First-principles data

We ran r²SCAN on the (11-20) surface of SrMnTeO6 (P312) (7.6 Å film) and found that its ionization energy is 6.22 eV.

We ran PBEsol on ordered Ga0.5Al0.5P(1 0 0) (C2/m) (film thickness 6.4 Å) and found that its ionization energy is 5.67 eV.

We ran r²SCAN on AuCl4K(0 0 1) (P2_1/c) (film thickness 6.0 Å) and found that its ionization energy is 7.00 eV.

We ran HSE06 on Ag2AsBa2Sb(11-20) (P-6m2) (film thickness 4.7 Å) and found that its ionization energy is 3.82 eV.

We ran MS-B86bl on the (100) surface of In2AlAsSb2 (I-4m2) (8.8 Å film) and found that its ionization energy is 4.66 eV.

When the (010) surface of MgZn3SeTe3 (Cm) (8.5 Å film) is calculated with PBEsol, the ionization energy is 5.50 eV.

When ordered In2S1.5Se1.5(1 0 0) (C2) (film thickness 14.7 Å) is calculated with HSEsol, the ionization energy is 6.40 eV.

We ran r²SCAN+rVV10 on the (100) surface of RbAgO2 (Cmcm) (11.6 Å film) and found that its ionization energy is 4.07 eV.

We ran WC on a neutral Pb vacancy in a sheet of CaPb2Br6 (27-atom cell) and found that its ionization energy is 6.76 eV.

When a 2D sheet of 4H-Br2Cd (4 ML) is calculated with LDA, the ionization energy is 7.39 eV.

We ran r²SCAN+rVV10 on AsPSr2Zn(1 0 0) (P2_1/m) (film thickness 14.1 Å) and found that its ionization energy is 3.17 eV.

When a (001) surface slab of MgNaO2Rb (≈9-Å-thick layer, indices in the ordered crystal's lattice basis) is calculated with HSE06, the ionization energy is 4.22 eV.

We ran MS-PBEl on AuNa2Rb3Sb2(11-20) (R-3m) (film thickness 11.5 Å) and found that its ionization energy is 2.55 eV.

We ran PBEsol on the (110) surface of SrO2 (Immm) (9.1 Å film) and found that its ionization energy is 3.89 eV.

We ran HSE06 on vacancy-ordered double perovskite Cl6HfRb2(1 1 1) (film thickness 17.5 Å) and found that its ionization energy is 7.86 eV.

When AuBr7Cs2(1 0 0) (I4/mmm) (film thickness 15.9 Å) is calculated with r²SCAN, the ionization energy is 6.56 eV.